DFT results

ZrZn3 in P63/mmc, neutral vacancy on the Zr sublattice, 24-atom supercell, Zn-rich conditions by r2SCAN -> E_form 0.97 eV